First-principles data

| crystal | case | functional | remark | stable charge with the Fermi level at the VBM of amorphous HfO2 [e] | stable charge with the Fermi level at the CBM of amorphous HfO2 [e] |
|---|---|---|---|---|---|
| N on O's site near the interface of amorphous HfO2 on amorphous SiO2 | 0.7 Å into the amorphous HfO2 from interface 1, at a site bonded to 1 Hf + 1 Si | r²SCAN | one site in one model; shallow levels aren't counted | 2 | -1 |
| an O vacancy near the interface of amorphous HfO2 on amorphous Al2O3 | 5.0 Å into the amorphous Al2O3 from interface 1, at a site bonded to 3 Al | HISS | one site in one model; shallow levels aren't counted; includes a wider rearrangement of the stack; a lower state of another sort isn't counted; a lower structure may be missing | 2 | 0.00 |